According to rev-vdW-DF2, arsenic(III) telluride (P6_3mc) has a net spin moment of 0.00 μB/atom.